According to PET-OMAD-S (machine-learned potential), B2NSb (P-6m2) (remark: doubtful: it includes the strain energy of another functional's geometry) has an enthalpy of formation of 1.6 eV atom⁻¹.

According to DFT-LDA, InB7N4P4 (Pmm2) (remark: doubtful: it includes the strain energy of another functional's geometry) has an enthalpy of formation of -0.4 eV atom⁻¹.

According to rev-vdW-DF2, Ge7Si5 (Cm) (remark: doubtful: it includes the strain energy of another functional's geometry) has an enthalpy of formation of 0.0 eV atom⁻¹.

According to r2SCAN+D3(BJ), Cd3S2Te (I-4m2) has an enthalpy of formation of -0.7 eV atom⁻¹.

According to PW91, MgPb2Se2Te (Imm2) has an enthalpy of formation of -0.7 eV atom⁻¹.

At the r²SCAN level, Tl4Ga4Se6TeS (Amm2) (remark: doubtful: it includes the strain energy of another functional's geometry) shows an enthalpy of formation of -0.6 eV atom⁻¹.

At the GGA-PBEsol level, Hf2TiN3 (P-3m1) (remark: doubtful: it includes the strain energy of another functional's geometry) shows an enthalpy of formation of -1.9 eV atom⁻¹.

According to MACE-MPA-0 (machine-learned potential), In2NP (P3m1) has an enthalpy of formation of 0.0 eV atom⁻¹.

According to PET-OMAD-S (machine-learned potential), PbSiC2 (P-4m2) has an enthalpy of formation of 0.8 eV atom⁻¹.

According to r²SCAN, Mg14WGa (Amm2) (remark: doubtful: it includes the strain energy of another functional's geometry) has an enthalpy of formation of 0.1 eV atom⁻¹.

According to PET-OMAD-S (machine-learned potential), Zn3S2Te (I-4m2) has an enthalpy of formation of -0.6 eV atom⁻¹.

At the LAK level, SnSi3O8 (C2) (remark: doubtful: it includes the strain energy of another functional's geometry) shows an enthalpy of formation of -2.7 eV atom⁻¹.

According to rev-vdW-DF2, MgGeN2 (P-6m2) has an enthalpy of formation of 0.5 eV atom⁻¹.

At the GGA-PBE level, TiSi3C4 (P3m1) shows an enthalpy of formation of -0.2 eV atom⁻¹.

According to GGA-PBE, Ga4Al2SbAs5 (P3m1) (remark: doubtful: it includes the strain energy of another functional's geometry) has an enthalpy of formation of -0.3 eV atom⁻¹.

According to AM05, Sr2BiNbO6 (Amm2) has an enthalpy of formation of -2.4 eV atom⁻¹.

According to GGA-PBE, Ta2Al3C4 (P6_3/mmc) has an enthalpy of formation of -0.3 eV atom⁻¹.

At the GGA-PBE level, BeLa2Sb2S (P-6m2) shows an enthalpy of formation of -0.7 eV atom⁻¹.

At the GGA-PBEsol level, TiZr (Pmmn) shows an enthalpy of formation of 0.1 eV atom⁻¹.

According to DFT-LDA, Nb3SnS8 (R3m) (remark: doubtful: it includes the strain energy of another functional's geometry) has an enthalpy of formation of -0.9 eV atom⁻¹.

According to GGA-PBEsol, GeZr2O6 (C2) (remark: doubtful: it includes the strain energy of another functional's geometry) has an enthalpy of formation of -2.7 eV atom⁻¹.

According to MS2, Zn2SeTe (R-3m) (remark: doubtful: it includes the strain energy of another functional's geometry) has an enthalpy of formation of -0.2 eV atom⁻¹.

At the PBE+rVV10L level, NiAs-type MoN (P63/mmc) (remark: doubtful: it includes the strain energy of another functional's geometry) shows an enthalpy of formation of -0.5 eV atom⁻¹. Experimentally, MoN (phase not stated) has a formation enthalpy of -70 kJ/mol.

At the GGA-PBEsol level, NaBiO3 (R3c) (initial structure: R3c) shows an enthalpy of formation of -1.2 eV atom⁻¹.

According to GGA-PBEsol, Pd3AgCuIn (P3m1) has an enthalpy of formation of -0.3 eV atom⁻¹.

According to GGA-PBE, Hf3Zr2C2N3 (Cm) has an enthalpy of formation of -1.5 eV atom⁻¹.

According to r2SCAN+D3(BJ), Bi2Sb2S3Te3 (R3m) (remark: doubtful: it includes the strain energy of another functional's geometry) has an enthalpy of formation of -0.3 eV atom⁻¹.

At the DFT-LDA level, AlBNSb (P3m1) shows an enthalpy of formation of 0.0 eV atom⁻¹.

At the GGA-PBEsol level, Mn2HgSn (Pmmm) (remark: not the ground state; doubtful: it includes the strain energy of another functional's geometry) shows an enthalpy of formation of 0.3 eV atom⁻¹.

According to PBE+U, AgMn3NbO6 (R-3c) has an enthalpy of formation of -1.9 eV atom⁻¹.

At the r2SCAN+rVV10 level, alpha-Ta5Si3 (remark: doubtful: it includes the strain energy of another functional's geometry) shows an enthalpy of formation of -0.7 eV atom⁻¹. As measured, Ta5Si3 (I4/mcm) has a formation enthalpy of -76 kcal/mol (298 K).

According to PBEsol+D3(BJ), LiCu2 (P-3m1) (remark: doubtful: it includes the strain energy of another functional's geometry) has an enthalpy of formation of 0.0 eV atom⁻¹.